{"formula": "C54 TiSi2", "sg": "Fddd", "case": "+2% biaxial strain in the (010) plane", "xc": "MACE-MPA-0 (machine-learned potential)", "strain energy Es [meV atom⁻¹]": 12.47, "mean in-plane stress (negative in compression) [GPa]": 6.780}
{"formula": "SiC", "sg": "P3m1, #156", "case": "+1.5% uniaxial strain along [11-20]", "xc": "DFT (PBEsol)", "strain energy Es [meV atom⁻¹]": 3.275, "axial stress under uniaxial loading (tensile positive) [GPa]": 6.702}